Within PBEsol, CuAu-ordered Ga0.5Al0.5N ((001)-plane biaxial strain: +1%) (remark: doubtful) is found to have a mean in-plane stress, positive in tension of 2.466 GPa.

ScInGaN3 (P3m1, No. 156) ((0001)-plane biaxial strain: +2.25%) was studied in PBEsol (remark: doubtful), where its mean in-plane stress, positive in tension equals 9.591 GPa.